First-principles data

* clean silicon (111) surface with a 2×2 array of adatoms, reaction AsH3(g) → AsH2* + H* (dissociative adsorption; AsH2 goes to the Si adatom and H to the Si rest atom) at an adatom and the nearest rest atom (bare Si and bare Si), 1.54 nm² surface cell: HSE06-D3(BJ)//r²SCAN+rVV10 (remark: r2SCAN+rVV10 missed its lab check on barriers) transition-state energy relative to the adsorbed state 0.03 eV, apparent barrier referenced to separated reactants -0.43 eV, reverse barrier 1.85 eV